DFT results

Formula; Symmetry; Functional; Energy of formation [eV/atom]
monoclinic Y2RhSn; P2_1/m, #11; r2SCAN; -0.9
tetragonal TiTaMoMn; P4mm, #99; r2SCAN; -0.1